* ordered Hf0.5Zr0.5O2 (Pc), complex of a strontium-on-hafnium substitution and a tungsten-on-hafnium substitution, polar orthorhombic structure, Hf and Zr in alternate (001) atomic planes, charge -2, spin quantum number 1, close to C1 point symmetry: PBEsol on HSE06 geometries total net spin on hafnium atoms 0.03 electrons, total net spin on oxygen atoms 0.48 electrons, total net spin on strontium atoms 0.00 electrons, total net spin on tungsten atoms 1.36 electrons, total net spin on zirconium atoms 0.12 electrons
* ferroelectric orthorhombic hafnium dioxide, lutetium-on-hafnium substitution, defect charge 0, electron spin 1/2, point symmetry ~C1: DD-PBE0 on HSE06 geometries (remark: a lower, rearranged state exists; the defect's images may have set the spin's place; the electron may be partly the host's own) total net spin on hafnium atoms -0.04 electrons, total net spin on lutetium atoms 0.01 electrons, total net spin on oxygen atoms 1.03 electrons